{"compound": "triclinic ordered CdSn0.5Ge0.5Br4", "space_group": "P-1, triclinic", "method": "LC-ωPBE", "remark": "doubtful: the step to a band edge, which was taken from another method's bands, may not hold here", "computed energy gap [eV]": 7.59}
{"compound": "rhombohedral AlGaB3N5", "space_group": "R3m, rhombohedral", "method": "DFT (PBEsol)", "wavenumber of the lowest-lying optical phonon at the Brillouin zone centre (negative if imaginary) [1/cm]": 124.4, "one-third of the trace of the high-frequency dielectric tensor": 5.090, "isotropically averaged refractive index n(λ → ∞)": 2.256, "n_e − n_o": 0.018}
{"compound": "cubic Y2BaO4", "space_group": "Fd-3m, cubic", "method": "SevenNet-l3i5 (machine-learned potential)", "G_VRH [GPa]": 31.83, "E_Hill [GPa]": 86.60, "ν (Hill average)": 0.360, "polycrystalline longitudinal sound velocity [km s⁻¹]": 5.426, "v_t (polycrystal) [km s⁻¹]": 2.537, "Debye temperature derived from elastic moduli [K]": 323.4, "measured": "Y2BaO4 (orthorhombic, Pnma): Young's modulus = 108 GPa"}
{"compound": "Cu4SO3", "space_group": "I-42m", "method": "r2SCAN+D4", "average DOS within approximately ±0.4 eV of the Fermi level [states/eV per atom]": 0.501, "excess enthalpy over a mechanical mixture of P42/mmc CuO and P42/mmc CuS [meV/atom]": 73.15}
{"compound": "Zr2Pt2Se7Te", "space_group": "P3m1", "system": "+1.5% uniaxial strain along [1-100], other dimensions held", "method": "DFT-LDA", "average DOS within approximately ±0.4 eV of the Fermi level [states/eV per atom]": 0.278}
{"compound": "SnC", "space_group": "P42/mnm", "method": "MACE-MPA-0 (machine-learned potential)", "cell volume per atom [A^3/atom]": 17.1}
{"compound": "tetragonal Ca2SeH2", "space_group": "I4/mmm, tetragonal", "method": "HSE06 hybrid DFT", "formation enthalpy [eV atom⁻¹]": -1.20}
{"compound": "Cd4SSeTe2", "space_group": "P3m1", "method": "PET-MAD-S 1.6 (machine-learned potential)", "formation enthalpy [eV atom⁻¹]": -0.65}